wurtzite CdTe (P6_3mc), Ag on the Cd site
functional: r2SCAN+rVV10, against HSE06's band edges
energy separation between the deepest defect level and the nearest band edge: 0.16 eV
E_A − E_V for Ag: 0.16 eV